compound, symmetry, method, result
NiCu2GeSe4, C2, r2SCAN, nearest neighbours (Ni–Se) 2.36 Å; nearest neighbours (Cu–Se) 2.38 Å; nearest neighbours (Ge–Se) 2.41 Å
CaCu3Ga2Nb2O12, Pn-3, r2SCAN, nearest neighbours (Cu–O) 1.97 Å; nearest neighbours (Ga–O) 1.98 Å; nearest neighbours (Nb–O) 1.99 Å; nearest neighbours (Ca–O) 2.62 Å
Au2BaGeSeS3, P1, r2SCAN+rVV10, elastic constant (C45) -0.4 GPa; elastic constant (C46) -0.3 GPa; elastic constant (C56) 1.9 GPa
VTiCrSe4, Cm, r2SCAN + spin-orbit coupling, "orbital moments (spins along [0.34 0 1], Cr) 0.003 μB; orbital moments (spins along [0.34 0 1], Ti) -0.014 μB; orbital moments (spins along [0.34 0 1], V) -0.018 μB; orbital moments (spins along b, Cr) 0.002 μB; orbital moments (spins along b, Ti) -0.016 μB; orbital moments (spins along b, V) -0.015 μB"
SnSbTe4, C2/m, r2SCAN+rVV10, elastic constant (C44) 11.3 GPa; elastic constant (C55) 5.0 GPa; elastic constant (C66) 11.5 GPa; elastic constant (C15) 1.1 GPa; elastic constant (C25) -3.4 GPa; elastic constant (C35) 1.1 GPa
AlV2Nb, P4/mmm, r2SCAN, absorption of a small sphere in water (400 to 700 nm) 9.7 μm²/μm³; absorption of a small sphere in water (700 to 1350 nm) 3.2 μm²/μm³
AlY4Te3, Cmmm, r2SCAN+rVV10, volume 28.8 Å³ per atom
MgB2H6, P1, r2SCAN, energy above hull 44 meV/atom; cohesive energy 3.33 eV/atom; density 0.67 g/cm³
Ti2Rh5P, Pbam, r2SCAN, mean Bader charge (Ti) 1.55 e; mean Bader charge (Rh) -0.58 e; mean Bader charge (P) -0.19 e
LaCa2SiN, P4/mmm, r2SCAN, plasma frequency 0.77 eV; rms Fermi velocity 4.80 ×10⁵ m/s; resistivity times mean free path 424 ×10⁻¹⁶ Ω m²; lowest plasma frequency 0.40 eV; highest plasma frequency 0.89 eV; resistivity times mean free path along best axis 323 ×10⁻¹⁶ Ω m²
ScYLa2O, P4/mmm, r2SCAN+rVV10, field gradient Vzz (Sc) -7.55 ×10²¹ V/m²; field gradient's asymmetry (Sc) 0.00; quadrupole coupling size (Sc) 40.1 MHz; highest NQR line (Sc) 8.60 MHz; field gradient Vzz (O) -2.33 ×10²¹ V/m²; field gradient's asymmetry (O) 0.00
Pt6CoFe3, P2_1/m, r2SCAN, volume 14.2 Å³ per atom